First-principles data

crystal  symmetry  system  theory  remark  result
trigonal RbFeO$_6$I  P312, #149  -  PBEsol+DMFT  -  largest local d moment surviving at long times in the paramagnet 2.031 μ_B; largest equal-time local magnetic moment of any d shell 2.343 μ_B
Ti3VN2  Imma  -  PBEsol+DMFT  -  largest local d moment surviving at long times in the paramagnet 0.264 μ_B; largest equal-time local magnetic moment of any d shell 1.919 μ_B; quasiparticle mass enhancement 1.257
orthorhombic MoVSe$_4$  Pmma, #51  -  PBEsol+DMFT  -  largest local d moment surviving at long times in the paramagnet 0.437 μ_B; largest equal-time local magnetic moment of any d shell 1.866 μ_B
CoAs2O6  P-31m  -  PBEsol+DMFT  not the ground state  largest local d moment surviving at long times in the paramagnet 2.896 μ_B; largest equal-time local magnetic moment of any d shell 2.916 μ_B
PdAgF4  -  (100) film, about 11 Å thick ({110} on the underlying tetragonal axes), with Cl for the outermost F  PBEsol+DMFT  -  largest local d moment surviving at long times in the paramagnet 1.580 μ_B; largest equal-time local magnetic moment of any d shell 1.716 μ_B
tetragonal CrCo$_5$As  P4/mmm, #123  -  PBEsol+DMFT  -  largest local d moment surviving at long times in the paramagnet 0.518 μ_B; largest equal-time local magnetic moment of any d shell 2.112 μ_B
hexagonal La$_2$Cu$_9$Mn$_3$P$_7$  P-6, #174  tellurium-on-phosphorus substitution (Te$_{P}$) (next to 3 Cu and 6 Mn), 1 in 14  PBEsol+DMFT  not the ground state  largest local d moment surviving at long times in the paramagnet 3.720 μ_B; largest equal-time local magnetic moment of any d shell 3.825 μ_B
tetragonal FeCo$_3$Ga$_2$(110) surface  P4/mmm, #123  4.0 Å film  PBEsol+DMFT  -  largest local d moment surviving at long times in the paramagnet 2.472 μ_B; largest equal-time local magnetic moment of any d shell 2.717 μ_B
TiPtS3Te  Cm  -  PBEsol+DMFT  -  largest local d moment surviving at long times in the paramagnet 0.029 μ_B; largest equal-time local magnetic moment of any d shell 1.474 μ_B
tetragonal Fe$_6$AlSi  P4/mmm, #123  gallium-on-silicon substitution (Ga$_{Si}$), 1 in 4  PBEsol+DMFT  -  largest local d moment surviving at long times in the paramagnet 1.660 μ_B; largest equal-time local magnetic moment of any d shell 2.255 μ_B
Rb2PdI2Br4  I4/mmm  neutral Br vacancy, 36-atom cell  PBEsol+DMFT  -  largest local d moment surviving at long times in the paramagnet 0.501 μ_B; largest equal-time local magnetic moment of any d shell 1.004 μ_B
tetragonal Fe$_2$ZnAl  I-4m2, #119  -  PBEsol+DMFT  -  largest local d moment surviving at long times in the paramagnet 1.746 μ_B; largest equal-time local magnetic moment of any d shell 2.263 μ_B
tetragonal Fe$_2$RhAu  P4/mmm, #123  silver-on-gold substitution (Ag$_{Au}$), 1 in 8  PBEsol+DMFT  -  largest local d moment surviving at long times in the paramagnet 2.679 μ_B; largest equal-time local magnetic moment of any d shell 2.865 μ_B
tetragonal VFe$_4$Ga$_3$  I4/mmm, #139  -  PBEsol+DMFT  -  largest local d moment surviving at long times in the paramagnet 0.411 μ_B; largest equal-time local magnetic moment of any d shell 1.751 μ_B
HCoOCl  P63mc  (11-20) surface, 8.2 Å film  PBEsol+DMFT  -  largest local d moment surviving at long times in the paramagnet 2.895 μ_B; largest equal-time local magnetic moment of any d shell 2.913 μ_B
cubic Fe$_3$Ge  Pm-3m, #221  manganese-on-iron substitution (Mn$_{Fe}$), 1 in 24  PBEsol+DMFT  -  largest local d moment surviving at long times in the paramagnet 2.774 μ_B; largest equal-time local magnetic moment of any d shell 3.138 μ_B